## Ti2HfC (Cmmm)
PBEsol+DMFT results
highest long-lived on-site d-electron moment in the paramagnetic (PM) phase: 0.105 Bohr magnetons
instantaneous d-shell moment (maximum over sites): 1.589 Bohr magnetons
mass enhancement m*/m: 1.119